DFT results

Compound, Symmetry, Theory, Average volume per atom [Å³/atom]
tetragonal NdThSb2, "I41/amd, tetragonal", r2SCAN+rVV10, 32.2
Ca9Mg4Ni, P63/mmc, DFT-r2SCAN, 32.9
tetragonal Ag2InBS4, "I-4, tetragonal", DFT-r2SCAN, 20.2
SiTe, R3m, optB86b-vdW, 25.1
ThMg4Rh2, P42/mnm, DFT-r2SCAN, 20.4
Ca3Zn3Ga2, Cmcm, DFT-r2SCAN, 22.1
orthorhombic MnCuZnGa, "Pmmm, orthorhombic", DFT-r2SCAN, 13.4
Dy2TeS2, Immm, DFT-HSE06, 30.1